aluminum nitride, Ir_Al defect, charge 0, spin 1, about C3v symmetry, nucleus: Al with 4 N at 1.88 to 1.91 Å, 2.96 Å from the atom with the most spin, mean of 3 alike | DD-PBE0 on HSE06 geometries | ²⁷Al CQ: -2.45 MHz | spin density integrated over the atom's Voronoi cell: 0.002 electrons
α-alumina (#167), Y_Al–Y_Al pair, charge -1, spin 1/2, about C1 symmetry, nucleus: Al with 6 O at 1.79 to 2.05 Å, 4.91 Å from the atom with the most spin | HSE06 | ²⁷Al CQ: -12.2 MHz | EFG asymmetry parameter η: 0.16 | spin density integrated over the atom's Voronoi cell: 0.009 electrons | s contribution to the site's PAW-sphere spin magnetisation: 0.005 electrons | atomic p spin population ρp (PAW sphere): 0.004 electrons | d-orbital spin population in the atom's PAW sphere: 0.001 electrons